At the GGA-PBEsol level, chromium(II) fluoride (CrF2) in #14 (+1.5% strain applied along the [100] axis) shows an electron effective mass of 2.58 m0.
At the GGA-PBEsol level, CaI2 in Pnnm (+1.6% uniaxial strain along [010]) shows an a-axis lattice constant of 6.946 Å, a b lattice parameter of 7.603 Å, a c-axis length of 4.531 Å, a mass density of 4.078 g/cm3, a mean distance to the closest neighbouring atom of 3.088 Å and a minimum first-shell coordination distance d_min of I of 3.088 Å. As measured, unstrained CaI2 (P-3m1) has a density of 3.95 g/cm³ (293 K).
At the PET-OMat-S+D3(BJ) (machine-learned potential) level, ordered InSe0.75S0.25 in #8 shows an E_form of -0.52 eV per atom.
According to DFT-LDA, a sheet of HfS2 has an ionization potential (IP) of 6.41 eV.